r²SCAN run on Y₂Pd₂In [#127], nickel dopant on a palladium site, 1 in every 12 substituted finished: average DOS within approximately ±0.4 eV of the Fermi level = 0.553 states/eV per atom
HISS run on SrLaRu2Ge2 [P4mm] finished: average DOS within approximately ±0.4 eV of the Fermi level = 0.487 states/eV per atom
r²SCAN run on Zr2Ti4NbN7 [Immm], Mn substituting for Ti (site 1 of 2), 25% Mn finished: average DOS within approximately ±0.4 eV of the Fermi level = 0.374 states/eV per atom, spin polarisation in the vicinity of the Fermi level = 1.73 %, net μ_spin per cell = 4.209 μB, highest spin moment of any atom = 3.964 μB
r²SCAN run on FePt₂Ni [#123], cadmium dopant on a nickel site, 1 in every 8 substituted finished: average DOS within approximately ±0.4 eV of the Fermi level = 0.638 states/eV per atom, spin polarisation in the vicinity of the Fermi level = -59.92 %, highest spin moment of any atom = 3.509 μB
HSE run on BaAg₄Sb₂ [#136] finished: average DOS within approximately ±0.4 eV of the Fermi level = 0.167 states/eV per atom
r²SCAN run on HfPt₉Sn₂ [#123], copper dopant on a platinum site (site 3 of 4), 1 in every 36 substituted finished: average DOS within approximately ±0.4 eV of the Fermi level = 0.258 states/eV per atom
GGA-PBEsol run on FeNi7 [I4/mmm], neutral Fe vacancy, 32-atom cell finished: average DOS within approximately ±0.4 eV of the Fermi level = 1.246 states/eV per atom, spin polarisation in the vicinity of the Fermi level = -56.67 %, net μ_spin per cell = 25.63 μB, highest spin moment of any atom = 2.824 μB
HSE run on Mg₆LaCu₂ [#123] finished: average DOS within approximately ±0.4 eV of the Fermi level = 0.453 states/eV per atom
vdW-DF3-opt2 run on Y3GeTe2 [P-3m1], neutral H interstitial, 24-atom cell finished: average DOS within approximately ±0.4 eV of the Fermi level = 0.316 states/eV per atom
GGA-PBEsol run on La₂Zn₃Al₆ [#157], hafnium dopant on a lanthanum site, 1 in every 6 substituted finished: average DOS within approximately ±0.4 eV of the Fermi level = 0.280 states/eV per atom
HSEsol run on In [P63/m], Pb substituting for In (8-fold site), 1 in 24 (remark: doubtful: the cells may differ in a second way, such as a distortion that only some of them made, so their differences needn't come from the stated change) finished: average DOS within approximately ±0.4 eV of the Fermi level = 0.403 states/eV per atom
N12 run on LaY₅As₆ [#12] finished: average DOS within approximately ±0.4 eV of the Fermi level = 0.135 states/eV per atom
GGA-PBEsol run on MgY₂Cu₂ [#127], neutral magnesium vacancy, periodic cell with 30 atoms finished: average DOS within approximately ±0.4 eV of the Fermi level = 0.856 states/eV per atom
TM run on Zr₃Co₂Zn [#123] finished: average DOS within approximately ±0.4 eV of the Fermi level = 0.957 states/eV per atom
r²SCAN run on CaLaPt₄ [#216] finished: average DOS within approximately ±0.4 eV of the Fermi level = 0.565 states/eV per atom
SG4 run on CuAl₇ [#123], neutral copper-on-aluminum antisite (site 4 of 4), periodic cell with 32 atoms finished: average DOS within approximately ±0.4 eV of the Fermi level = 0.363 states/eV per atom
HSE run on YRu₂Zn₂C [#123], phosphorus dopant on a carbon site, 1 in every 4 substituted finished: average DOS within approximately ±0.4 eV of the Fermi level = 0.269 states/eV per atom
r²SCAN run on SrZnSn [#194], magnesium dopant on a zinc site, 1 in every 8 substituted finished: average DOS within approximately ±0.4 eV of the Fermi level = 0.239 states/eV per atom
BEEF-vdW run on Ir₅Sn₇ [#107], antimony dopant on a tin site (site 2 of 3), 1 in every 21 substituted finished: average DOS within approximately ±0.4 eV of the Fermi level = 0.373 states/eV per atom
GGA-PBEsol run on TiMo₅IrAg [#25], gold dopant on a silver site, 1 in every 4 substituted finished: average DOS within approximately ±0.4 eV of the Fermi level = 0.992 states/eV per atom
BEEF-vdW run on Zn3Al3Ga2 [R-3m] finished: average DOS within approximately ±0.4 eV of the Fermi level = 0.341 states/eV per atom, elastic tensor component C12 = 42.68 GPa
BEEF-vdW run on SrAu₂Zn₂ [#139], cadmium dopant on a zinc site, 10% Cd doping finished: average DOS within approximately ±0.4 eV of the Fermi level = 0.419 states/eV per atom
LAK run on Pd [Fm-3m], Pt substituting for Pd, 1 in 27 finished: average DOS within approximately ±0.4 eV of the Fermi level = 1.731 states/eV per atom
v2-sregTM run on SnSi₇C₂ [#8], neutral silicon vacancy (site 7 of 7), periodic cell with 30 atoms finished: average DOS within approximately ±0.4 eV of the Fermi level = 0.116 states/eV per atom
r²SCAN run on Ti₂In₃ [#83], tantalum dopant on a titanium site, 1 in every 12 substituted finished: average DOS within approximately ±0.4 eV of the Fermi level = 0.572 states/eV per atom
GGA-PBEsol run on Sr₃Pd₄Sb₄ [#71], neutral antimony vacancy (5-fold site), periodic cell with 33 atoms finished: average DOS within approximately ±0.4 eV of the Fermi level = 0.498 states/eV per atom
GGA-PBEsol run on Ag₃Pd₃Sn₂ [#25] finished: average DOS within approximately ±0.4 eV of the Fermi level = 0.398 states/eV per atom
r²SCAN+SOC run on Sc2SnAs [R-3m], Ti substituting for Sc, 1 in 14 finished: average DOS within approximately ±0.4 eV of the Fermi level = 0.406 states/eV per atom
vdW-DF3-opt2 run on Mo₅Si₃ [#15] finished: average DOS within approximately ±0.4 eV of the Fermi level = 0.662 states/eV per atom
AM05 run on TiFeH [Pmma] finished: average DOS within approximately ±0.4 eV of the Fermi level = 0.639 states/eV per atom
optB88-vdW run on YScPd₂ [#71] finished: average DOS within approximately ±0.4 eV of the Fermi level = 0.716 states/eV per atom
HSE run on Ba₂WInO₆ [#225], neutral tungsten self-interstitial, periodic cell with 30 atoms finished: average DOS within approximately ±0.4 eV of the Fermi level = 0.194 states/eV per atom